First-principles data

Crystal  Case  Functional  Remark  ¹⁷O quadrupole coupling C_Q (eQV_zz/h) [MHz]
amorphous InGaZnO4 with a low mass density of 5.53 g cm⁻³  O atom (bonded to 2 In and 1 Ga; 3.23 Å from the defect) at an O vacancy holding one H (charge +1; as H on metal; the missing O was bonded to 1 In, 1 Ga and 1 Zn; nearest metals Ga at 1.7 Å, Zn at 2.0 Å, In at 2.3 Å, Ga at 2.8 Å and Ga at 3.3 Å)  LAK on r2SCAN geometries  such values missed their lab check; a learned potential made the glass; includes a lasting rearrangement of the glass  4.91